DFT results

Q: What does r2SCAN0 give for SnGe3O8 (#71)?
A: The ΔE_mix vs. P42/mnm GeO2 and P42/mnm SnO2 is 45.87 meV atom⁻¹.